Computed values

| formula | symmetry | case | functional | result |
|---|---|---|---|---|
| Ca₂LaGa₆ | #162 | - | EV93 | DOS within ~0.4 eV of E_F 0.485 states/eV per atom |
| Ag5Cd | C2/m | - | PBEsol | DOS within ~0.4 eV of E_F 0.275 states/eV per atom |
| BaPtIn₅ | #123 | neutral Ba monovacancy (VBa), 28-atom host supercell | r²SCAN+SOC | DOS within ~0.4 eV of E_F 0.380 states/eV per atom |
| CaInGe | #194 | substitutional Ta on the Ca site (TaCa) (next to 6 Ge), 25% Ta substitution | PBEsol | DOS within ~0.4 eV of E_F 0.519 states/eV per atom |
| Pt5Ni3Si8 | Pm | neutral Si vacancy (site 6 of 8), 32-atom cell | r2SCAN | DOS within ~0.4 eV of E_F 0.248 states/eV per atom |
| HfTiV₂O₈ | #44 | - | r2SCAN | DOS within ~0.4 eV of E_F 0.253 states/eV per atom; spin polarization ratio near the Fermi energy 99.91 %; maximum site-projected spin moment 1.156 μ_B |
| Zr₅ZnSn₃ | #193 | - | r²SCAN+SOC | DOS within ~0.4 eV of E_F 0.685 states/eV per atom |
| W3S2 | I4/mmm | - | OFR2 | DOS within ~0.4 eV of E_F 0.731 states/eV per atom |
| Ir₅Ge₇ | #107 | substitutional Ru on the Ir site (RuIr) (5-fold site), 1/15 substitution | r2SCAN | DOS within ~0.4 eV of E_F 0.394 states/eV per atom |
| Zr₃AlC₂ MAX phase | #194 | substitutional Ta on the Zr site (TaZr) (3-fold site), 1/24 substitution | HSE06 | DOS within ~0.4 eV of E_F 0.214 states/eV per atom |
| L12 FePd3 | Pm-3m | Pb substituting for Fe, 1 in 8 | PBEsol | DOS within ~0.4 eV of E_F 0.976 states/eV per atom; spin polarization ratio near the Fermi energy -44.49 %; maximum site-projected spin moment 3.318 μ_B |
| Ta2Nb2V3C7 | R-3m | Si substituting for C (next to 6 V), 14.3% Si | HSE06 | DOS within ~0.4 eV of E_F 0.408 states/eV per atom |
| Y₈ZnTe₄Se₃ | #166 | neutral Zn-on-Y antisite (ZnY) (next to 2 Se, 3 Te and 1 Zn), 32-atom host supercell | PBEsol | DOS within ~0.4 eV of E_F 0.438 states/eV per atom |
| Sr₂CaPt₇Al₂ | #166 | substitutional Pb on the Al site (PbAl), 25% Pb substitution | PBEsol | DOS within ~0.4 eV of E_F 0.414 states/eV per atom |
| Y₆In₂NO | #225 | neutral Y monovacancy (VY), 40-atom host supercell | PBEsol | DOS within ~0.4 eV of E_F 0.470 states/eV per atom |
| Hf₃ZrNb₂N₆ | #187 | neutral Hf-on-Zr antisite (HfZr), 48-atom host supercell | r²SCAN+SOC | DOS within ~0.4 eV of E_F 0.325 states/eV per atom |